Computed values

With MACE-MPA-0+D3(BJ) (machine-learned potential), we obtain for CdI2-type vanadium diiodide (space group P3̄m1, trigonal) (+3% uniaxial strain along [1-100], other dimensions held) (remark: without LO-TO splitting) an ω_max(Γ) of 210 cm-1.

With DFT-PBEsol, we obtain for LaSH (space group P6₃/mmc, hexagonal) (remark: without LO-TO splitting) an ω_max(Γ) of 1088 cm-1.

Calculations on Ba₂MgBi₂ (space group Cmc2₁, orthorhombic) with DFT (r2SCAN) (remark: without LO-TO splitting) yield an ω_max(Γ) of 214 cm-1.

Calculations on beta′-MoO3 (space group P21/c) (+1% biaxial strain in the (001) plane) with DFT-PBEsol (remark: without LO-TO splitting) yield an ω_max(Γ) of 1019 cm-1. Experiment gives unstrained MoO3 (α, orthorhombic, Pnma) a highest zone-centre phonon of 995 cm⁻¹ (powder, Raman-active modes only, Raman scattering).

Calculations on RbHO (space group Cmc2₁, orthorhombic) with DFT-PBEsol (remark: without LO-TO splitting) yield an ω_max(Γ) of 3300 cm-1.

With DFT-PBEsol, we obtain for InB₂P₂Sb (space group P3m1, trigonal) (remark: without LO-TO splitting) an ω_max(Γ) of 698 cm-1.

Calculations on MgPbHg₂S₄ (space group I4̄2m, tetragonal) with PET-OMAD-S (machine-learned potential) (remark: without LO-TO splitting) yield an ω_max(Γ) of 326 cm-1.

Calculations on VTiSn₂C₄ (space group P3m1, trigonal) (on the lattice of HfTiSn2C4) with DFT-PBEsol (remark: without LO-TO splitting) yield an ω_max(Γ) of 642 cm-1.